Calculated properties

When the (101) surface of FeSn4 (P4/mcc) (8.5 Å film) is calculated with HSE06 hybrid DFT, the theoretical electronic band gap is 0.00 eV. When the (101) surface of theta-Al2Cu (I4/mcm) (9.4 Å film) is calculated with r2SCAN meta-GGA, the theoretical electronic band gap is 0.00 eV. As measured, bulk Al2Cu (Al2Cu type, I4/mcm) has a band gap of 0 eV (a metal, no gap). When cubic AgAuScY (F-43m) is calculated with HSE06 hybrid DFT, the theoretical electronic band gap is 0.00 eV. When monoclinic As4Ba3In2 (C2/m) is calculated with DFT-LDA, the theoretical electronic band gap is 0.00 eV.